Computed values

Within DFT-PBEsol, Al3Pd4Ge in R3, #146 is found to have a calculated bandgap of 0.00 eV.